Computed values

Within DFT-HSE06, In<sub>2</sub>TiTa<sub>2</sub>S<sub>6</sub> (C2/m) is found to have a computed band gap in the presence of spin-orbit coupling of 0.00 eV.
Within r²SCAN+rVV10, Ba<sub>3</sub>Ga<sub>2</sub>Sb<sub>4</sub> (C2/c) is found to have an elastic stiffness C46 of -0.9 GPa.
Zr<sub>2</sub>Ni<sub>2</sub>Bi (P4/mbm) was studied in DFT-r2SCAN, where its maximum ρλ over the transport axes equals 35.7 ×10⁻¹⁶ Ω m².
Within r²SCAN+U shifted to the HSE06 gap, Mg<sub>2</sub>MnO<sub>4</sub> (Cmmm) is found to have a refractive index at 589 nm for light polarized along a of 1.98, a n<sub>b</sub>(589 nm) of 2.07 and a refractive index n<sub>c</sub> at 589 nm of 2.22.